monoclinic Nb4Ti16C15N (Cm, #8) / DFT-r2SCAN / lattice constant a 13.85 Å / lattice constant b 8.587 Å / lattice constant c 9.787 Å
ScZr4N5 (I4/m) / DFT-r2SCAN / lattice constant a 7.226 Å / lattice constant c 4.561 Å / density 6.692 g/cm³ / mean distance to the nearest neighbour 2.271 Å / shortest distance between two atoms 2.263 Å